First-principles data

Within DD-r2SCAN, diffusion of interstitial Ta in rutile germanium dioxide (path: the lowest for long-range travel along one line, charge +3) (remark: not checked against measurements) is found to have a barrier height for migration of 3.09 eV.
Within r2SCAN-D4//ωB97X-D3(BJ), the gas-phase dissociation W(CO)4(NMe3) → W(CO)4 + NMe3 (remark: not checked against measurements) is found to have a BDE at 0 K of 1.76 eV.
An N atom (bonded to 2 C and Si, and to In of the surface) of intact adsorbed SiMe2(NMe2)2 on bare (110) face of In$_{0.5}$Ga$_{0.5}$As (adsorbed at a surface density of 0.69 × 10¹⁴ per cm²) was studied in r2SCAN ΔSCF on r2SCAN+rVV10 geometries (remark: its lab check passed, but had no case like this; the alloy is an ordered stand-in), where its BE(N 1s) relative to E$_{vac}$ of the surface prior to adsorption (single-line experimental calibration) equals 404.00 eV.
MoO$_{3}$ etching in water (cluster MoO$_{2}$(OH)-OMoO$_{2}$OH, Mo-O bond broken by 2 HF) (3 additional explicit water molecules, 1 M preassociated etchant, incoming ligand binds to the metal first) was studied in LC-ωPBE-D3(BJ)/SMD//B3LYP-D4 (remark: this method missed its lab check; includes the metal's uptake of water; the metal may hold too few waters; forms with a further bridge, which can be much lower, were left out), where its ΔG(separated reactants → reactant complex) at 25 °C equals 11.9 kJ mol⁻¹, its ΔG of TS1 for Mo-F bond formation at 25 °C with respect to the separate reactants equals 23.0 kJ mol⁻¹, its Gibbs free energy at 25 °C of intermediate Int1 (after the metal binds a new ligand other than water, before bond cleavage) referenced to the infinitely separated reactants equals -9.7 kJ mol⁻¹ and its G$_{rel}$ of the 3rd TS (Mo-O bond-breaking step, T = 25 °C, zero at isolated reactants) equals 4.2 kJ mol⁻¹.
A Sb atom (in BrHOSb; bonded to O and Br, and to O of the surface) of the adsorbed product of the step O-SbBr2* + H2O → O-SbBr(OH)* + HBr (earlier: SbBr3 binds at O-H and loses Br as HBr) on α-cristobalite SiO2(101) with 4.9 single silanols per nm² (coverage 0.61 per nm²) was studied in r2SCAN ΔSCF on r2SCAN+rVV10 geometries (remark: its lab check passed, but had no case like this; its calibration, in a metal, may not carry over; the product may have lower forms; less sure, as electrons probably drifted into a level that the hole pulls down), where its BE(Sb 3d5/2) relative to E$_{vac}$ of the surface prior to adsorption (single-line experimental calibration) equals 537.05 eV.
Within r2SCAN+rVV10, an As DB [one Al, one Ga, one In back-bonded] near the Al$_{2}$O$_{3}$/As-terminated In$_{0.5}$Ga$_{0.5}$As(001) interface (1.0 Å into the In0.5Ga0.5As from interface 2, the lower As-terminated (001) face of In0.5Ga0.5As against Al2O3, total charge 0, reaction: As-H + NH3 → As-NH2 + H2) (remark: one path at one site in one model; not checked against measurements) is found to have an IS energy vs. isolated neutral passivated site + NH$_{3}$(g) of -0.16 eV, a TS energy vs. isolated neutral passivated site + NH$_{3}$(g) of 2.14 eV and a product-state energy referenced to the isolated neutral passivated defect and gaseous NH$_{3}$ of 1.21 eV.
Within HSE06 on r2SCAN geometries, a Ga atom (bonded to 4 O; 2.70 Å from the defect) at an O vacancy holding one H (charge -1; as H on metal; the missing O was bonded to 3 Ga; nearest metals Ga at 1.8 Å, Ga at 1.8 Å, Ga at 1.9 Å, Zn at 3.6 Å and Ga at 3.6 Å) in amorphous Ga-Zn oxide (Ga:Zn = 5:1) (remark: such values missed their lab check; a learned potential made the glass; metals trap two of the electrons) is found to have a ⁷¹Ga quadrupolar coupling constant C_Q of 20.1 MHz.
4.4 HF/nm² adsorbed on fluorinated α-Al$_{2}$O$_{3}$(0001) with an initial bridging-F coverage of 15.3 nm⁻² (1.37 nm² surface cell) was studied in r2SCAN+rVV10 (remark: a rebuilt layer, which a real surface needn't reach; from a provisional projection), where its baseline mean ICOHP per surviving O–Al back bond, prior to modification, surface O that goes on to bond 1 added H equals -4.57 eV and its avg. ICOHP (O–Al back bonds, intact), after modification, surface O bound to 1 added H equals -4.40 eV.
the reaction Sc(CH3C(O)CHC(CH2)O)* → Sc* + CH3C(O)CHC(CH2)O* on Sc/Si-terminated ScSi(010) (axes c < a < b) was studied in r2SCAN+rVV10//rev-vdW-DF2 (remark: this method puts whole depositions too far uphill), where its reaction energy for separately adsorbed reactants and products equals 1.59 eV.
The complex formed by a Zn substitutional on Ga and the F interstitial (Zn$_{\mathrm{Ga}}$–F$_{\mathrm{i}}$) in alpha-gallium nitride (lowest-energy structure taken separately for each charge) was studied in r²SCAN (remark: not checked against measurements), where its minimum principal component of the elastic dipole tensor, charge state -1, Fermi level at the valence band maximum (positive for expansion) equals 10.3 eV, its intermediate principal value of the elastic dipole tensor (positive = expansive) for charge state -1, Fermi level at the VBM equals 11.7 eV and its largest principal value of the elastic dipole tensor in charge state -1 with the Fermi level at the VBM (positive for lattice expansion) equals 19.9 eV.
La migration by the vacancy mechanism in ScAl in Pm-3m (starting from La on Al's site and a vacancy of Al, whose lowest pair has La moved to Sc's site) was studied in r²SCAN, where its QTAIM (Bader) net atomic charge of La at the saddle point equals 0.55 e, its m_La at the TS equals 0 Bohr magnetons, its transition-state relaxation volume equals 34.4 Å3, its shortest La–Al separation in the transition-state geometry equals 2.86 Å and its shortest La–Sc separation in the transition-state geometry equals 2.87 Å.
Si-N bond scission by aqueous H$_{3}$PO$_{4}$ in SiF$_{3}$-NHSiH$_{3}$ (a model cluster for Si3N4) (2 additional explicit H₂O, etchant at 1 mol L⁻¹, associative reaction path) was studied in ωB97M-V/C-PCM//B3LYP-D4 (remark: this method missed its lab check; no saddle was found, so a constrained structure stands in for it), where its G$_{rel}$ of the 3rd TS (Si-N bond-breaking step, T = 25 °C, zero at isolated reactants) equals 20.5 kJ mol⁻¹.
Within TASK, an O vacancy with added 2 H near the interface of SiO2 on Si0.75Ge0.25(110) strained to Si (distance from interface 1 into the amorphous SiO$_{2}$: 0.3 Å) (remark: one site in one model; one charge is only metastable; the same calculation in HSE06 missed its lab check) is found to have a Fermi level position above the Si$_{0.75}$Ge$_{0.25}$ VBM where the stable charge state changes between 0 and -1 of 3.67 eV, a Fermi level position above the Si$_{0.75}$Ge$_{0.25}$ VBM where the stable charge state changes between 0 and -2 of 2.55 eV and a Fermi level position above the Si$_{0.75}$Ge$_{0.25}$ VBM where the stable charge state changes between -1 and -2 of 1.43 eV.
the reactant complex of the gas-phase abstraction Ni(EtCp)2 + CH3 → Ni(cyclo[C(CH2CH2)CHCHCHCH])(EtCp) + CH4 (2S+1 = 2) was studied in ωB97X-D3(BJ), where its r(C–H) of the scissile bond equals 1.10 Å, its Mayer bond order of the C–H bond broken in the reaction equals 0.97, its carbon–hydrogen distance for the bond that the reaction forms equals 3.53 Å and its MBO of the C–H bond that forms in the reaction equals 0.00.
Within HSE06 ΔSCF, a Zn atom (bonded to 4 O at 1.89 to 1.98 Å; 3.9 Å from the defect's centre; 0.3 Å into the amorphous In3GaZn2O8 from the interface) at interstitial O (charge 0; 0.4 Å into the amorphous In3GaZn2O8 from the interface) in a stack of amorphous HfO$_{2}$ on an amorphous In$_{3}$GaZn$_{2}$O$_{8}$ substrate (remark: atoms' shifts narrowly missed their lab check; one small model of the interface) is found to have a Zn 2p BE shift (reference: mean peak position inside the amorphous In$_{3}$GaZn$_{2}$O$_{8}$, defect absent) of -0.08 eV.
gaseous In(MeCp)Me (name: methyl(methylcyclopentadienyl)indium) was studied in G0W0@ωB97X-D3(BJ)//ωB97X-D3(BJ) (remark: not checked against measurements), where its IE of occupied level 1, numbered from the top with degenerate levels merged equals 6.6 eV, its IE of occupied level 2, numbered from the top with degenerate levels merged equals 8.0 eV, its IE of occupied level 3, numbered from the top with degenerate levels merged equals 8.3 eV, its IE of occupied level 4, numbered from the top with degenerate levels merged equals 8.6 eV, its IE of occupied level 5, numbered from the top with degenerate levels merged equals 9.9 eV and its IE of occupied level 6, numbered from the top with degenerate levels merged equals 10.9 eV.